Q: What does PBEsol ΔSCF on r²SCAN geometries give for a pair made of substitutional zinc and a lattice vacancy (ZnSi–VSi) in c-elemental silicon (charge 0, atom: Zn with 6 Si at 2.75 Å, part of the defect) (remark: such values missed their lab check, which had only other elements; one k-point can split like atoms by about 0.3 eV; less sure, as charge may have moved towards the hole)?
A: The core-level Zn 2p binding-energy shift (relative to Zn on Si's site at charge -2) is 1.21 eV.

Q: What does r²SCAN+rVV10 give for a free-standing (001) film of 6 cation layers cut from polar orthorhombic (Pca21) ZrO2 (polar axis c, with 1 × (O replaced by N on the positive face and H⁺ added on the negative face) per 27 Å² cell) (remark: not checked against measurements; sensitive to the arrangement of H; the k-mesh can miss a band edge)?
A: The ionisation energy (polarization's positive face) is 7.46 eV, the ionisation energy (polarization's negative face) is 6.12 eV, the electron affinity (polarization's positive face) is 4.09 eV, the electron affinity (polarization's negative face) is 2.75 eV and the theoretical band gap (counting any surface states) is 3.4 eV.

Task: estimate the HISS result for amorphous indium gallium oxide (1:5 In:Ga) with one O replaced by N (at an O site with original Ga–O bond lengths of 1.83, 1.95 and 1.95 Å) (remark: a learned potential made the glass; not checked against measurements, and a related check on crystals missed; one site in one model).
Answer: transition level below conduction band (+1/-1) 1.24 eV and transition level above valence band (+1/-1) 2.88 eV

Task: estimate the scalar-relativistic LDA result for the Zr–Re pair (neutral atoms, isolated) (lowest state found, head-on (180° c.m. scattering), c.m. energies) (remark: not checked against measurements).
Answer: distance of closest approach (at 300 eV) 0.935 Å, distance of closest approach (at 1000 eV) 0.705 Å and distance of closest approach (at 3000 eV) 0.519 Å

Task: estimate the ωB97X-D3(BJ) result for gaseous RhH(CO)⁺ (doublet, cation of: carbonylhydridorhodium).
Answer: Hirshfeld charge on the Rh atom 0.75 e, Hirshfeld charge on the H atom 0.04 e, Hirshfeld charge on the carbonyl ligand 0.21 e, Hirshfeld spin population on the Rh atom 0.98, Hirshfeld spin population on the H atom -0.01 and Hirshfeld spin population on the carbonyl ligand 0.03

Task: estimate the HISS + one-dimensional multiphonon theory with HSE06 coupling result for a phosphorus substitutional on oxygen (PO) in monoclinic indium gallium zinc oxide in P2/m (cation-ordered structure, O site coordinated by 2 Ga + 2 Zn, average distance 2.03 Å, total magnetic moment 0 μB for q = +1 and 1 μB for q = 0, metastable configuration for q = +1) (remark: one charge is never the lowest (negative U); one vibration describes it poorly; from an extrapolated curve; other routes probably dominate; such values missed their lab check badly, and real capture can be far faster).
Answer: direct multiphonon capture cross-section at 300 K (electron capture at charge +1) 9.3e-22 cm²

Task: estimate the r²SCAN on HSE06 geometries result for a pair made of a silicon substitutional on gallium and a gallium vacancy (SiGa–VGa) in β-gallia in C2/m (charge -1, spin 1/2, on the Ga site with 4 O at a mean 1.84 Å and the Ga site with 4 O at a mean 1.84 Å, about Cs symmetry, nucleus: Ga with 6 O at 1.91 to 2.12 Å, 2.01 Å from the atom with the most spin) (remark: this charge is never the stable one; the isotropic part lacks core polarization; in a test radical the isotropic part was over 25% off the all-electron value).
Answer: isotropic ⁶⁹Ga hyperfine coupling a -82.8 MHz and axial ⁶⁹Ga hyperfine coupling b (A∥ = a + 2b) 0.45 MHz

Q: What does RPBE give for a silicon substitutional on titanium (SiTi) in rock-salt titanium monocarbide in Fm$\bar{3}$m (remark: not checked against measurements)?
A: The relaxation volume is -3.1 Å³, the slope of the formation energy with tensile biaxial strain in the (001) plane is 69 meV/% and the slope of the formation energy with tensile strain under uniaxial stress along [100] is 28 meV/%.

Task: estimate the r²SCAN+rVV10 result for Sc,F-codoped polar orthorhombic Hf$_{0.5}$Zr$_{0.5}$O$_{2}$ (Pca2₁) with Sc on 6.25% of cation sites and F on 3.12% of anion sites (0 GPa, Hf$_{15}$Zr$_{15}$Sc$_{2}$O$_{62}$F$_{2}$ quasirandom supercell, single configuration, single domain, 1-axis on the long axis, 3-axis on the polarization vector as defined from cubic fluorite).
Answer: clamped-ion piezoelectric constant e33 0.61 C/m², internal-strain part of the piezoelectric constant e33 -2.00 C/m² and clamped-ion elastic constant C33 431 GPa

Q: What does r²SCAN+rVV10//rev-vdW-DF2 give for Si adatom layer on the (321) face of molybdenum (cell cross-section 1.11 nm^2)?
A: The mean formation energy per adsorbate (0.9 per nm², against SiH4(g) and H2(g)) is -1.89 eV, the mean formation energy per adsorbate (2.7 per nm², against SiH4(g) and H2(g)) is -1.89 eV, the mean formation energy per adsorbate (5.4 per nm², against SiH4(g) and H2(g)) is -1.85 eV, the mean formation energy per adsorbate (6.3 per nm², against SiH4(g) and H2(g)) is -1.69 eV, the mean formation energy per adsorbate (8.1 per nm², against SiH4(g) and H2(g)) is -1.49 eV and the mean formation energy per adsorbate (10.8 per nm², against SiH4(g) and H2(g)) is -1.29 eV.

Q: What does r²SCAN+rVV10 give for a neutral Pb atom on Si's site in Si(001)-(2×1):H at −3.0% in-plane strain (slab area 2.22 nm² per cell) (remark: this method missed its lab check)?
A: The segregation energy from the ninth atomic layer to the sixth atomic layer (negative if favourable) is -0.02 eV.

Q: What does HSE06 hybrid DFT give for near-interfacial V_O in an amorphous HfO$_{2}$/InGaZn$_{4}$O$_{7}$ bilayer, both layers amorphous (d = 6.6 Å from interface 2 into a-InGaZn$_{4}$O$_{7}$, first shell 1 Ga / 1 In / 2 Zn) (remark: one site in one model; this method missed its lab check)?
A: The isotropic Ga-69 hyperfine coupling of the atom with the most spin (charge state +1) is 2284.6 MHz.

Task: estimate the B2GP-PLYP-D3(BJ)//ωB97X-D3(BJ) result for the gas-phase dissociative electron attachment e⁻ + GeMe(OMe) → GeMe⁻ + OCH3 (remark: not checked against measurements).
Answer: thermochemical threshold energy at 0 K 3.17 eV

Q: What does ωB97M-V//ωB97X-D3(BJ) give for the gas-phase dissociation Mo(PhEt)(CO)3 → Mo(CO)3 + PhEt (PhEt: ethylbenzene) (remark: not checked against measurements)?
A: The bond dissociation energy at 0 K is 2.80 eV.

Q: What does HSE06 ΔSCF on r²SCAN geometries give for an O atom (neighbours Ga at 1.86 Å (which has 4 O), Zn at 2.06 Å (4 O), In at 2.12 Å (6 O), In at 2.23 Å (6 O)) in a-In–Ga–Zn–O with cation ratio In:Ga:Zn = 1:1:2 (pristine structure from quench run 5) (remark: not checked against measurements; a learned potential made the glass)?
A: The core-level O 1s binding-energy shift (relative to its element's mean in the defect-free film) is 0.46 eV.

Q: What does PBEsol + Boltzmann transport with a constant mean free path give for La3Pt3Bi4 in I-43d (r2SCAN structure) (remark: the same calculation in r2SCAN missed its lab check; without dispersion, so weakly bound layers or chains may lie too far apart)?
A: The apparent carrier density from the size of the mean Hall coefficient at 295 K is 1.07 ×10²² cm⁻³ and the Hall mobility at 295 K per nm of mean free path is 1.49 cm²/(V s).

Task: estimate the harmonic transition-state theory on optB88-vdW//rev-vdW-DF2 result for the elementary step acac* + O* → CH$_{3}$C(O)CHC(CH$_{2}$)O* + OH* on the (0001) surface of cobalt (acac: acetylacetonate) (remark: the same calculation in rev-vdW-DF2 missed its lab check on barriers; the barrier may be too low, as DFT didn't follow the whole path).
Answer: log10 of the forward rate constant in s⁻¹ (200 °C, per site at unit coverages) 2.8, log10 of the forward rate constant in s⁻¹ (300 °C, per site at unit coverages) 4.6, log10 of the forward rate constant in s⁻¹ (400 °C, per site at unit coverages) 5.9 and log10 of the backward rate constant in s⁻¹ (300 °C, per site at unit coverages) 6.6

Q: What does a collision-limit estimate on r²SCAN-D4//PBE0-D3(BJ) give for the gas-phase reaction Ta(NtBu)Br3 → Ta(NtBu)Br2 + Br (remark: not checked against measurements)?
A: The log10 of an upper bound on the high-pressure rate constant in s⁻¹ (200 °C) is -27.9, the log10 of an upper bound on the high-pressure rate constant in s⁻¹ (300 °C) is -19.9 and the log10 of an upper bound on the high-pressure rate constant in s⁻¹ (400 °C) is -14.4.

Q: What does RPBE//rev-vdW-DF2 give for an adlayer of hfac on Ir(111) (1.61 nm² cell, hfac: hexafluoroacetylacetonate) (remark: not checked against measurements; lies above a mixture of thinner and denser layers in rev-vdW-DF2)?
A: The mean formation energy per adsorbate (1.2 per nm², against H2O(g), CH4(g), HF(g) and H2(g)) is 11.94 eV.

Task: estimate the PBEsol (partly with r²SCAN force constants) + T-matrix and Boltzmann transport result for a vanadium substitutional on silicon in β-trisilicon tetranitride in P6$_{3}$/m (q = -1, S = 2/2, n$_{def}$ = 1×10²⁰ cm⁻³, without phonon–carrier scattering, orientational average) (remark: the same calculation in r2SCAN missed its lab check on dopants that give free carriers; the defect's scattering is probably a little low; leaves out scattering by the defect's spin or reorientation; this method makes the pure crystal's conductivity far too high).
Answer: lattice thermal conductivity at 200 K 93.3 W/(m K), lattice thermal conductivity at 400 K 54.1 W/(m K) and lattice thermal conductivity at 600 K 39.3 W/(m K)

Task: estimate the B2GP-PLYP-D3(BJ)//ωB97X-D3(BJ) result for the gas-phase dissociation Co(acac) → Co + acac (acac: acetylacetonato) (remark: not checked against measurements; spin-contaminated; an electronic state is unsure).
Answer: bond dissociation energy at 0 K 3.27 eV

Task: estimate the optB88-vdW//r²SCAN+rVV10 result for the reaction O-H* + Ru(EtCp)2 → O-Ru(EtCp)* + EtCpH (Ru(EtCp)2 = bis(ethylcyclopentadienyl)ruthenium) at a full inhibitor layer of butanoic acid (bound by nPrCOOH + OH* → C4H7O2* + H2O; 3.4 per nm²) on OH-terminated amorphous SiO$_{2}$ (4.1 OH nm⁻²) (simulation cell cross-section 1.45 nm²) (remark: not checked against measurements; a higher saddle may lie on the way; one patch of a glass that a learned potential made; the slab has a lower form).
Answer: transition-state energy (relative to the separated reactants) 2.77 eV and activation barrier (from the adsorbed state) 3.93 eV

Q: What does ωB97M(2) with measured sublimation enthalpies give for the reaction Rh(Me-amd)(CO)2(g) → Rh(s) + CH3NC(CH3)NCH2(g) + 2 CO(g) + 1/2 H2(g) (Me-amd: N,N'-dimethylacetamidinate) (remark: the same calculation in ωB97M-V missed its lab check)?
A: The reaction enthalpy at 298 K is 1.81 eV.

Task: estimate the PBEsol + defect scattering theory result for Al5W in P6322 (remark: not checked against measurements; only the initial slope, as a whole at.% may add far less).
Answer: residual resistivity per at.% of excess Al (dilute limit, with Al on W's site as the compensating defect) 111 μΩ cm and residual resistivity per at.% of excess W (dilute limit, with W on Al's site as the compensating defect, at the 2b Al site) 55.3 μΩ cm

Task: estimate the optB88-vdW//rev-vdW-DF2 result for the reaction HCOOH* → COOH* + H* on Ru(0001) precovered with 1.3 PhEt per nm² (1.59 nm² cell, PhEt: ethylbenzene) (remark: the same calculation in rev-vdW-DF2 missed its lab check on clean surfaces' barriers; the clean surface's cell may differ in width).
Answer: energy of the transition state less that on the clean surface, both relative to the gas 0.09 eV

Task: estimate the r2SCAN meta-GGA result for an O atom (bonded to 3 In; 3.30 Å from the defect) at an O vacancy (charge +2; the missing O was bonded to 4 In; nearest metals In at 2.2 Å, In at 2.5 Å, In at 2.9 Å, In at 3.0 Å and In at 3.6 Å) in In$_{2}$O$_{3}$ in the amorphous phase (remark: not checked against measurements; a learned potential made the glass; without the cell's charged background, about 0.2 eV higher per unit of positive charge; with the core hole its sign may differ).
Answer: initial-state O 1s binding-energy shift (relative to its element's mean in the defect-free film) -0.40 eV and initial-state O 1s binding-energy shift (relative to the same atom without the defect) 0.09 eV

Task: estimate the r²SCAN+rVV10 result for a substrate-free film of 8 cation layers cut parallel to (100) from crystalline TiO$_{2}$ of the α-PbO$_{2}$ structure type (Pbcn) (orientation given in the axes of a 4.5 × 5.5 × 4.9 Å cell, both faces clean) (remark: not checked against measurements).
Answer: effective coordination number in cation layer 1 (counted from the surface, mean of both faces) 4.5, effective coordination number in cation layer 2 (counted from the surface, mean of both faces) 5.8, effective coordination number in cation layer 3 (counted from the surface, mean of both faces) 5.65 and effective coordination number in cation layer 4 (counted from the surface, mean of both faces) 5.6

Q: What does binary-encounter-Bethe (BEB) theory on Hartree-Fock orbitals with an ωB97M-V threshold give for gaseous GaClBr (name: bromochlorogallium) (remark: not checked against measurements)?
A: The electron-impact ionization rate coefficient (Maxwellian electrons, kT = 2 eV) is 2.9e-16 m³/s, the electron-impact ionization rate coefficient (Maxwellian electrons, kT = 3 eV) is 2.4e-15 m³/s, the electron-impact ionization rate coefficient (Maxwellian electrons, kT = 5 eV) is 1.5e-14 m³/s and the electron-impact ionization rate coefficient (Maxwellian electrons, kT = 10 eV) is 7.6e-14 m³/s.

Task: estimate the BEEF-vdW on rev-vdW-DF2 geometries result for an ordered monolayer of the alkyne C10H18 (R-C≡CH → RCC* + ½ H2, R = octyl) on bare Cu(100) (remark: not checked against measurements; a small difference, which magnifies errors).
Answer: reaction energy per added molecule (on going from 3.94 to 4.51 per nm², negative if favourable) -0.9 eV and reaction energy per added molecule (on going from 4.51 to 5.26 per nm², negative if favourable) -1.4 eV

Q: What does r²SCAN ΔSCF on r²SCAN+rVV10 geometries give for a Si atom (bonded to N of the surface) of reacted SiH4 (split into SiH2 (on N and Ta) and 2 × H (on Ta)) on distorted form of the adsorbate-free c-TaN(100) surface (0.65 nm⁻² coverage) (remark: its lab check passed, but had no case like this; the thin slab distorts; the surface is metastable, as it has a lower form; the slab is probably too thin, so it may be 0.4 eV off; other products may be lower)?
A: The core-level Si 2p3/2 binding energy (from the Fermi level, calibrated to one measured line) is 100.82 eV.

Q: What does GGA-PBEsol give for Ca and Zr co-doped wurtzite GaN (8.33% and 8.33% of cation sites, respectively) (σ = 0, single SQS configuration, Ga$_{40}$Ca$_{4}$Zr$_{4}$N$_{48}$) (remark: not checked against measurements)?
A: The lattice constant a is 3.269 Å and the lattice constant c is 5.232 Å.

Q: What does HSE06 at r²SCAN's lattice give for a pair made of a niobium substitutional on hafnium and nitrogen at an interstitial site ($\mathrm{Nb_{Hf}}$–$\mathrm{N_{i}}$) in monoclinic hafnium dioxide (charge 0, at a 3-fold site of O, C1 symmetry, local vibrational mode: the only one, mainly a stretch of O-N) (remark: its lab check passed, but had no case like this; the structure may be metastable in r2SCAN)?
A: The harmonic wavenumber is 1002 cm-1.